formula  symmetry  theory  remark  energy of mixing from Tl2Ga2SSe3 and Tl2Al2SSe3 in the P3m1 structure [meV/atom]
monoclinic Tl₆Al₂Ga₄S₃Se₉  Cm, No. 8  MACE-MPA-0 (machine-learned potential)  doubtful: it includes the strain energy of another functional's geometry  -6.550